First-principles data

a-In–Ga–Zn–O with cation ratio In:Ga:Zn = 5:1:6, O atom (bonded to 1 In and 3 Zn at 1.96 to 2.13 Å), non-defective cell, melt-quench realization 6 | HSE06 on r²SCAN geometries (remark: such values missed their lab check; a learned potential made the glass) | C_Q(¹⁷O) 2.63 MHz
the reaction MoF5* → MoF4* + F* on Mo(110) precovered with 10.7 NH per nm², 1.12 nm² cell | harmonic transition-state theory on optB88-vdW//rev-vdW-DF2 (remark: the same calculation in rev-vdW-DF2 missed its lab check on clean surfaces' barriers; the barrier may be too high, as the path starts above the reactants' lowest state; the saddle has no imaginary mode on a rigid slab; the layer rearranges into a higher form than its reference, and a lower one may exist; may be too fast, as any rise to the separated fragments isn't counted) | base-10 logarithm of the reaction probability per incident gas molecule at 300 °C, if not blocked by the layer 0.0